Simulation summary

compound & space group & system & functional & remark & result \\
\hline
Ga2AlAs2Bi & I-4m2 & on the lattice of Ga2AlAs2Sb & DFT-PBE & - & computed energy gap 0.00 eV \\
NbBiCa2O6 & Amm2, #38 & - & DFT-PBEsol & doubtful & conduction-band effective mass 0.93 mₑ \\
Li2TaNbO6 & P4/m & at 3 GPa & DFT-PBE & - & conduction-band effective mass 0.46 mₑ \\
NbLuSe6 & - & atomically thin sheet & DFT (LDA) & - & density of states within about 0.2 eV of the Fermi energy 0.248 states/eV per atom \\